Crystal, Space group, Case, lab value, Method, Result
cubic Cr4 Er3 Pd8, "Fm-3m, cubic", -, -, PBE, lattice constant a 12.77 angstrom
hexagonal K6 S4 Zn1, "P63mc, hexagonal", -1.5% uniaxial strain along [11-20], -, HSE06@PBE, theoretical minimum direct band gap 3.090 eV
In3Al2P5, Imm2, -, -, r2SCAN, formation energy per atom -0.5 eV atom⁻¹
rhombohedral As1 Se3 Tl3, "R3m, rhombohedral", -, band gap 1.3 eV, r2SCAN, theoretical minimum direct band gap 1.001 eV
hexagonal S1 Ti1, "P63/mmc, hexagonal", -0.5% uniaxial strain along [0001], -, optB88-vdW, theoretical band-gap energy 0.0 eV
trigonal S1 Se7 Ti1 W3, "P3m1, trigonal", -, -, LDA, average DOS within approximately ±0.4 eV of the Fermi level 0.190 states/eV per atom
TaZrS4, P-6m2, -, -, PBE+D3(BJ), average DOS within approximately ±0.2 eV of the Fermi level 0.441 states/eV per atom
hexagonal Pb1 Ti3, "P63/mmc, hexagonal", -, -, PBEsol, average DOS within approximately ±0.2 eV of the Fermi level 1.112 states/eV per atom